Simulation summary

## Cs₇NaSi₈ in Pa-3
r2SCAN meta-GGA results
magnetic moment per atom: 0.00 μB/atom